Calculated properties

At the HSE level, an Y vacancy neighboring H at an interstitial site in cubic O₃Y₂ in Ia3̄ (charge -1, spin 1/2, on the Y site with 6 O at a mean 2.28 Å, about C1 symmetry, nucleus: Y with 6 O at 2.21 to 2.35 Å, 2.34 Å from the atom with the most spin) (remark: this charge is never the stable one; the isotropic part lacks core polarization) shows a principal ⁸⁹Y hyperfine value (smallest in size) of 5.98 MHz, a principal ⁸⁹Y hyperfine value (middle in size) of 6.19 MHz and a principal ⁸⁹Y hyperfine value (largest in size) of 6.58 MHz.